[r2SCAN+rVV10 shifted to the HSE06 gap] monoclinic rubidium scandium uranium telluride Rb₂Sc₂UTe₆ [C2/m]: calculated absorption onset energy minus bandgap = 0.09 eV, direct-transition absorption coefficient α(589 nm) = 0.75 per μm
[r2SCAN shifted to the HSE06 gap] Na2BiF6 [P42/mnm]: calculated absorption onset energy minus bandgap = 0.03 eV, lowest photon energy with direct absorption coefficient α_dir ≥ 10 μm⁻¹ = 1.60 eV, direct-transition absorption coefficient α(589 nm) = 0.00 per μm, ideal solar cell efficiency for a 0.5 μm thick absorber with direct absorption only = 11.4 %
[r2SCAN+rVV10 shifted to the HSE06 gap] rhombohedral potassium bismuth uranium selenide K₃Bi₃USe₈ [R-3m]: calculated absorption onset energy minus bandgap = 0.85 eV
[r2SCAN shifted to the HSE06 gap] monoclinic strontium erbium neptunium nitride Sr₂ErNpN₄ [P2/m] (remark: 4f levels left out): calculated absorption onset energy minus bandgap = 0.10 eV, lowest photon energy with direct absorption coefficient α_dir ≥ 10 μm⁻¹ = 2.66 eV, direct-transition absorption coefficient α(589 nm) = 4.6 per μm, ideal solar cell efficiency for a 0.5 μm thick absorber with direct absorption only = 27.5 %
[r2SCAN+U shifted to the HSE06 gap] triclinic chromium vanadium oxide CrV₂O₆ [P-1]: calculated absorption onset energy minus bandgap = 0.02 eV, ideal solar cell efficiency for a 0.5 μm thick absorber with direct absorption only = 10.6 %
[r2SCAN shifted to the HSE06 gap] tetragonal FeBaAsF [P4/nmm]: calculated absorption onset energy minus bandgap = 0.15 eV, lowest photon energy with direct absorption coefficient α_dir ≥ 10 μm⁻¹ = 2.42 eV, direct-transition absorption coefficient α(589 nm) = 9.0 per μm, ideal solar cell efficiency for a 0.5 μm thick absorber with direct absorption only = 24.8 %
[r2SCAN+rVV10 shifted to the HSE06 gap] triclinic C₁₆H₁₄N₂O₁₀ [P-1]: calculated absorption onset energy minus bandgap = 0.19 eV
[r2SCAN+U+rVV10 shifted to the HSE06 gap] orthorhombic VTl₂IBr₅ [Imm2]: calculated absorption onset energy minus bandgap = 0.43 eV, lowest photon energy with direct absorption coefficient α_dir ≥ 10 μm⁻¹ = 1.77 eV, direct-transition absorption coefficient α(589 nm) = 14 per μm, ideal solar cell efficiency for a 0.5 μm thick absorber with direct absorption only = 20.7 %
[r2SCAN+rVV10 shifted to the HSE06 gap] monoclinic C₁₂N₂F₁₀ [C2/c]: calculated absorption onset energy minus bandgap = 0.15 eV
[r2SCAN+rVV10 shifted to the HSE06 gap] Rb2CoCrS4 [Fddd]: calculated absorption onset energy minus bandgap = 0.02 eV, lowest photon energy with direct absorption coefficient α_dir ≥ 10 μm⁻¹ = 1.02 eV, direct-transition absorption coefficient α(589 nm) = 2.8 per μm, ideal solar cell efficiency for a 0.5 μm thick absorber with direct absorption only = 30.3 %
[r2SCAN shifted to the HSE06 gap] NaMn5S8 [P1]: calculated absorption onset energy minus bandgap = 0.16 eV, lowest photon energy with direct absorption coefficient α_dir ≥ 10 μm⁻¹ = 1.26 eV, direct-transition absorption coefficient α(589 nm) = 32 per μm, ideal solar cell efficiency for a 0.5 μm thick absorber with direct absorption only = 24.5 %
[r2SCAN shifted to the HSE06 gap with spin–orbit coupling] monoclinic Bi₂Sr₂O₂Te₃ [C2/m]: calculated absorption onset energy minus bandgap = 0.05 eV, direct-transition absorption coefficient α(589 nm) = 58 per μm
[r2SCAN shifted to the HSE06 gap] V5Se2S6 [C2/m]: calculated absorption onset energy minus bandgap = 0.27 eV, lowest photon energy with direct absorption coefficient α_dir ≥ 10 μm⁻¹ = 1.16 eV, direct-transition absorption coefficient α(589 nm) = 34 per μm, ideal solar cell efficiency for a 0.5 μm thick absorber with direct absorption only = 18.1 %
[r2SCAN+rVV10 shifted to the HSE06 gap] CsLiCuBr4 [P-1]: calculated absorption onset energy minus bandgap = 0.03 eV, lowest photon energy with direct absorption coefficient α_dir ≥ 10 μm⁻¹ = 2.20 eV, direct-transition absorption coefficient α(589 nm) = 1.0 per μm, ideal solar cell efficiency for a 0.5 μm thick absorber with direct absorption only = 20.1 %
[r2SCAN shifted to the HSE06 gap] trigonal BaBiP₂O₈ [P-3]: calculated absorption onset energy minus bandgap = 0.08 eV, lowest photon energy with direct absorption coefficient α_dir ≥ 10 μm⁻¹ = 1.13 eV, direct-transition absorption coefficient α(589 nm) = 35 per μm, ideal solar cell efficiency for a 0.5 μm thick absorber with direct absorption only = 17.7 %
[r2SCAN shifted to the HSE06 gap] monoclinic lithium calcium neptunium oxide Li₂Ca₃NpO₆ [C2/m]: calculated absorption onset energy minus bandgap = 0.19 eV, lowest photon energy with direct absorption coefficient α_dir ≥ 10 μm⁻¹ = 5.00 eV, ideal solar cell efficiency for a 0.5 μm thick absorber with direct absorption only = 0.1 %
[r2SCAN shifted to the HSE06 gap] monoclinic Ru₂K₄H₇P₄O₁₈ [P2₁/c]: calculated absorption onset energy minus bandgap = 0.00 eV, lowest photon energy with direct absorption coefficient α_dir ≥ 10 μm⁻¹ = 1.96 eV, direct-transition absorption coefficient α(589 nm) = 0.00 per μm, ideal solar cell efficiency for a 0.5 μm thick absorber with direct absorption only = 3.8 %
[r2SCAN+rVV10 shifted to the HSE06 gap] RbTaS3 [P21/m]: calculated absorption onset energy minus bandgap = 0.16 eV, lowest photon energy with direct absorption coefficient α_dir ≥ 10 μm⁻¹ = 2.27 eV, direct-transition absorption coefficient α(589 nm) = 8.5 per μm, ideal solar cell efficiency for a 0.5 μm thick absorber with direct absorption only = 25.7 %
[r2SCAN+rVV10 shifted to the HSE06 gap] Cr(O2)F2 [C2/m]: calculated absorption onset energy minus bandgap = 0.47 eV, lowest photon energy with direct absorption coefficient α_dir ≥ 10 μm⁻¹ = 3.26 eV, direct-transition absorption coefficient α(589 nm) = 0.00 per μm, ideal solar cell efficiency for a 0.5 μm thick absorber with direct absorption only = 3.4 %
[r2SCAN shifted to the HSE06 gap] tetragonal Ag₂CeLaO₂Se₂ [P4mm]: calculated absorption onset energy minus bandgap = 0.88 eV, lowest photon energy with direct absorption coefficient α_dir ≥ 10 μm⁻¹ = 4.32 eV, direct-transition absorption coefficient α(589 nm) = 0.00 per μm, ideal solar cell efficiency for a 0.5 μm thick absorber with direct absorption only = 6.3 %
[r2SCAN+rVV10 shifted to the HSE06 gap] triclinic C₁₈H₁₆N₂O [P-1]: calculated absorption onset energy minus bandgap = 0.24 eV
[r2SCAN+rVV10 shifted to the HSE06 gap] monoclinic cesium bromide Cs₆Br₅ [C2/m]: calculated absorption onset energy minus bandgap = 0.20 eV, lowest photon energy with direct absorption coefficient α_dir ≥ 10 μm⁻¹ = 0.89 eV, direct-transition absorption coefficient α(589 nm) = 3.7 per μm, ideal solar cell efficiency for a 0.5 μm thick absorber with direct absorption only = 12.9 %
[r2SCAN+rVV10 shifted to the HSE06 gap] monoclinic Pb₂Cs₂SeS₂ [C2/m]: calculated absorption onset energy minus bandgap = 0.16 eV, ideal solar cell efficiency for a 0.5 μm thick absorber with direct absorption only = 26.8 %
[r2SCAN+U shifted to the HSE06 gap] Li3Ti3VO8 [C2/m]: calculated absorption onset energy minus bandgap = 0.12 eV
[r2SCAN+rVV10 shifted to the HSE06 gap] monoclinic lithium lanthanum plutonium selenide Li₂LaPuSe₄ [P2/m]: calculated absorption onset energy minus bandgap = 0.15 eV
[r2SCAN+rVV10 shifted to the HSE06 gap] monoclinic rubidium cerium scandium selenide Rb₂CeScSe₄ [P2/m]: calculated absorption onset energy minus bandgap = 0.19 eV, lowest photon energy with direct absorption coefficient α_dir ≥ 10 μm⁻¹ = 4.71 eV, direct-transition absorption coefficient α(589 nm) = 0.00 per μm, ideal solar cell efficiency for a 0.5 μm thick absorber with direct absorption only = 6.9 %
[r2SCAN+U+rVV10 shifted to the HSE06 gap] triclinic C₁₂H₁₆I₃KMnO₁₅ [P1]: calculated absorption onset energy minus bandgap = 0.55 eV, ideal solar cell efficiency for a 0.5 μm thick absorber with direct absorption only = 3.5 %
[r2SCAN+rVV10 shifted to the HSE06 gap] monoclinic PaOBr [P2/m]: calculated absorption onset energy minus bandgap = 0.00 eV, lowest photon energy with direct absorption coefficient α_dir ≥ 10 μm⁻¹ = 1.09 eV, direct-transition absorption coefficient α(589 nm) = 40 per μm, ideal solar cell efficiency for a 0.5 μm thick absorber with direct absorption only = 31.9 %
[r2SCAN shifted to the HSE06 gap with spin–orbit coupling] SrBiCuS3 [Cmcm]: calculated absorption onset energy minus bandgap = 0.30 eV, ideal solar cell efficiency for a 0.5 μm thick absorber with direct absorption only = 22.3 %
[r2SCAN+rVV10 shifted to the HSE06 gap] monoclinic AgIBr₂ [C2/m]: calculated absorption onset energy minus bandgap = 0.33 eV, direct-transition absorption coefficient α(589 nm) = 3.5 per μm
[r2SCAN+rVV10 shifted to the HSE06 gap] rhombohedral rubidium neptunium plutonium telluride Rb₄NpPu₃Te₈ [R-3m]: calculated absorption onset energy minus bandgap = 0.05 eV, lowest photon energy with direct absorption coefficient α_dir ≥ 10 μm⁻¹ = 2.13 eV, direct-transition absorption coefficient α(589 nm) = 7.9 per μm, ideal solar cell efficiency for a 0.5 μm thick absorber with direct absorption only = 25.2 %
[r2SCAN+rVV10 shifted to the HSE06 gap] triclinic radium telluride Ra₂Te₃ [P-1]: calculated absorption onset energy minus bandgap = 0.35 eV, direct-transition absorption coefficient α(589 nm) = 3.4 per μm